Calculated properties

Calculations on CdSn4Se5 (space group I4/m, #87) with LDA (remark: doubtful: it includes the strain energy of another functional's geometry) yield a formation enthalpy of -0.43 eV/atom.
Calculations on AgRhCuSi (space group F-43m, #216) with r2SCAN+SOC yield a formation enthalpy of -0.08 eV/atom.
With PBEsol, we obtain for CsKIn2O2 (space group Cm, #8) a formation enthalpy of -1.10 eV/atom.
With LDA, we obtain for Ru2Si (space group Fm-3m, #225) a formation enthalpy of -0.09 eV/atom.
With r²SCAN, we obtain for BaInGa3 (space group I-4m2) a formation enthalpy of -0.49 eV/atom.
With PBEsol, we obtain for Pb3STeSe (space group C2/m, #12) a formation enthalpy of -0.47 eV/atom.
Calculations on In2Ga3NAs4 (space group R3m, #160) with revTPSS (remark: doubtful: it includes the strain energy of another functional's geometry) yield a formation enthalpy of -0.13 eV/atom.
Calculations on FeRuSi8 (space group Cmmm, #65) with LDA (remark: doubtful: it includes the strain energy of another functional's geometry) yield a formation enthalpy of -0.24 eV/atom.
With r²SCAN, we obtain for MgBePN3 (space group Cm, #8) a formation enthalpy of -1.09 eV/atom.
Calculations on Mg5STe4 (space group I-4m2, #119) with vdW-DF-cx (remark: doubtful: it includes the strain energy of another functional's geometry) yield a formation enthalpy of -0.98 eV/atom.
Calculations on InGaAlSb3 (space group Cc, #9) with HSE06 yield a formation enthalpy of -0.25 eV/atom.
Calculations on K2HgBr2Cl2 (space group C2/m) with PET-OMat-S+D3(BJ) (machine-learned potential) yield a formation enthalpy of -1.53 eV/atom.